Compound  Symmetry  Functional  Remark  Result
C₅H₈Cl₃GaN₂  C2/c  r2SCAN+rVV10  -  average Bader charge of N -1.33 e; average Bader charge of H 0.10 e; average Bader charge of Ga 1.60 e; average Bader charge of C 0.44 e; average Bader charge of Cl -0.64 e
K3ScMo3O12  Pca21  r²SCAN  -  electron effective mass m_n* (density of states) 5.7 m0; effective density of states at the conduction band edge at room temperature 3.4e+20 cm^-3; energy offset of the second conduction band from the first 0.00 eV; hole effective mass 20 m0; effective hole mass for density of states calculations 14 m0; effective density of states in the valence band at room temperature 1.3e+21 cm^-3
CuGaLaO₅Sr  Cc  r²SCAN  -  elastic tensor component C46 -4.4 GPa
CaGa₈Rh₄  I4/mmm  r²SCAN  metallic, and in good metals electrons carry most of the heat  bulk modulus divided by modulus of rigidity 2.05; compressional wave velocity 5.21 km s⁻¹; transverse wave speed c_T 2.83 km s⁻¹; average acoustic velocity 3.16 km s⁻¹; Debye characteristic temperature 375 K; amorphous limit of the lattice thermal conductivity 0.96 W m⁻¹ K⁻¹